compound	system	functional	remark	result
β-Si$_{3}$N$_{4}$	Ge$_\text{Si}$-Hf$_\text{Si}$, net charge -2 e	DFT (r2SCAN)	-	Bader charge of N (one atom 1.2 Å from the defect's centre) -1.88 e; Bader charge of N (one atom 1.9 Å from the defect's centre) -2.15 e; Bader charge of N (mean over 2 atoms 2.4 Å from the defect's centre) -2.19 e; Bader charge of Si (one atom 2.7 Å from the defect's centre) 3.11 e; Bader charge of N (one atom 2.9 Å from the defect's centre) -2.15 e; Bader charge of N (one atom 3.0 Å from the defect's centre) -2.16 e
wurtzite AlN	S$_\text{N}$-Sc$_\text{Al}$, net charge +1 e	DFT (r2SCAN)	-	Bader charge of N (mean over 3 atoms 2.4 Å from the defect's centre) -2.23 e; Bader charge of Al (mean over 3 atoms 2.8 Å from the defect's centre) 2.38 e; Bader charge of N (one atom 3.6 Å from the defect's centre) -2.37 e; Bader charge of Al (mean over 3 atoms 3.7 Å from the defect's centre) 2.39 e; Bader charge of N (mean over 3 atoms 4.2 Å from the defect's centre) -2.39 e; Bader charge of Al (one atom 4.3 Å from the defect's centre) 2.40 e
dried a-SiO$_{2}$ with strained, exposed Si atoms and 1.4 free OH groups per nm²	N atom (bonded to 2 H and C, and to Si of the surface; donating an H bond to O) of intact adsorbed (3-aminopropyl)triethoxysilane, coverage = 0.69/nm2	r²SCAN on r²SCAN+rVV10 geometries	one small patch, and a learned potential made the glass; the surface is metastable, as it has a lower form	Bader charge of N (ground state) -1.38 e; Bader charge of N (with the core hole, counting its charge) -1.36 e; adsorbate's gain of Bader electrons with the core hole (which overstates the charge transfer) 0.15